[rVV10] NbMoSe4 [Amm2]: volume = 22.1 Å³ per atom